Calculated properties

[GGA-PBEsol] ordered Ba0.5Sr1.5BiInS5 (Cm, No. 8): me* = 0.27 m₀
[r2SCAN meta-GGA] NaBC (P6_3/mmc, No. 194): median optical transition energy = 3.575 eV
[r2SCAN meta-GGA] NiRuNbW (Pmmm, No. 47): ρ(300 K) = 13.9 micro-ohm cm
[evGW0@PBEsol] ZnPtTaLi (F-43m, No. 216): theoretical E_gap = 1.40 eV
[MS0] V2MgS6 (C2/m, No. 12) (remark: doubtful: it includes the strain energy of another functional's geometry): formation energy from the elements = -0.73 eV/atom
[DFT-LDA] GaCo2Y3 (P4/mmm, No. 123), -1.5% biaxial strain in the (001) plane (remark: doubtful): magnetization M = 0.13 Bohr magnetons per atom
[r2SCAN meta-GGA] Sr2BaS3 (P-3m1, No. 164): volumetric mass density = 3.852 g/cc, avg. NN distance rNN = 3.066 Å, lattice parameter a = 4.359 Å, lattice parameter c = 10.71 Å, mean bond length between the S site and its 6 nearest neighbours = 3.086 Å
[r2SCAN meta-GGA] cooperite (platinum(II) sulfide), -0.8% biaxial strain in the (110) plane: lowest zone-center optical phonon frequency (negative if imaginary) = 108.8 1/cm